Calculated properties

DFT (r2SCAN) run on NaBaSF (space group P4/nmm, No. 129) finished: total magnetic moment per atom = 0.00 Bohr magnetons per atom
DFT (r2SCAN) run on LaRh2As2 (space group P4/nmm, No. 129) finished: theoretical density = 8.81 g cm⁻³, energy relative to the most stable decomposition products = -17 meV/atom, E_coh = 5.18 eV atom⁻¹, total DOS at the Fermi energy = 0.52 per eV per atom
DFT (PBE) run on TiCuAs2 (space group P4/nmm, No. 129) finished: atomic volume = 15.8 Å³/atom
DFT (r2SCAN) run on Na5Li(O2)3 (space group P-62m, No. 189), metal: Na finished: reduction potential vs. Na = 2.13 V, first-step Na uptake capacity = 74 mAh/g, anodic limit vs. Na = 2.22 V, Na capacity of the first oxidation step = 277 mAh/g
r²SCAN+rVV10 run on In2Te3 (space group C2/m) finished: ΔE_f = -0.38 eV atom⁻¹; vs experimental value: In2Te3 (β, F-43m): formation enthalpy = -199 kJ/mol
DFT (r2SCAN) run on Hf(AsO4)Cl (space group P4/n, No. 85) finished: total magnetic moment per atom = 0.00 Bohr magnetons per atom
DFT (PBE) run on La3Al (space group I4/mmm) finished: theoretical density = 6.02 g cm⁻³, energy relative to the most stable decomposition products = 37 meV/atom, E_coh = 4.20 eV atom⁻¹, total DOS at the Fermi energy = 1.47 per eV per atom; vs experimental value: La3Al (hexagonal, P63/mmc): density = 5.971 g/cm³ (X-ray density)
DFT (r2SCAN) run on Na2NiInF7 (space group Imma, No. 74) finished: atomic volume = 13.3 Å³/atom
DFT (r2SCAN) run on RaSrCrTaO6 (space group F-43m, No. 216) finished: total magnetic moment per atom = 0.00 Bohr magnetons per atom
r²SCAN+U+rVV10 run on CrWCl6 (space group P-31m, No. 162) finished: largest site-resolved magnetic moment = 2.80 μ_B, μ_0M = 0.35 T
PBEsol+DMFT at 600 K, paramagnetic run on manganese sesquioxide (space group R-3, No. 148), double counting: following, kelvin: 600 finished: largest long-lived local moment of the paramagnet along a single axis from dynamical mean-field theory = 4.8 μ_B, maximum DMFT instantaneous local moment √⟨m_z²⟩ = 4.81 μ_B
r²SCAN+rVV10 run on HeAlF3 (space group Pm-3m) finished: atomic volume = 9.4 Å³/atom
the RPA on the volume (on PBEsol's orbitals) run on Fr2PdBr2Cl2 (space group Pmm2, No. 25) finished: RPA equilibrium volume = 40.24 Å³/atom
DFT (PBE) run on Y3URu4 (space group I-43m, No. 217) finished: theoretical density = 9.63 g cm⁻³, energy relative to the most stable decomposition products = 27 meV/atom, E_coh = 6.02 eV atom⁻¹, total DOS at the Fermi energy = 0.58 per eV per atom
DFT (r2SCAN) run on ScZnSi (space group Pnma, No. 62) finished: bulk modulus B = 102 GPa
DFT (PBEsol) run on LaCuSi (space group P63/mmc, No. 194) finished: total magnetic moment per atom = 0.00 Bohr magnetons per atom
hybrid DFT (HSE06) run on NaMgN (space group P4/nmm, No. 129) finished: calculated electronic band gap = 1.92 eV
DFT (PBEsol) run on Na2Co3Ni9Ge4As3 (space group P-6, No. 174) finished: ΔE_f = -0.30 eV atom⁻¹
DFT (r2SCAN) run on La2Co2GaSi (space group P4mm, No. 99) finished: largest site-resolved magnetic moment = 1.20 μ_B, μ_0M = 0.00 T, abs(P(E_F)) = 0.0 %, FM stabilisation energy against the most favourable competing order = -61 meV per magnetic atom
DFT (PBE) run on antifluorite Rh2As finished: total magnetic moment per atom = 0.00 Bohr magnetons per atom
DFT (r2SCAN) run on CsSr2ReO6 (space group P21, No. 4) finished: total magnetic moment per atom = 0.00 Bohr magnetons per atom
DFT (r2SCAN) run on Li2GdGaS4 (space group I-42m, No. 121) finished: ΔE_f = -1.54 eV atom⁻¹
DFT (r2SCAN) run on ZnAlPS (space group R3, No. 146) finished: ε_∞ (r2SCAN) = 5.80
diffusion Monte Carlo on cohesion (with LDA's fixed nodes) run on lithium scandate (space group I41/amd, No. 141) finished: DMC cohesive energy = 6.03 eV atom⁻¹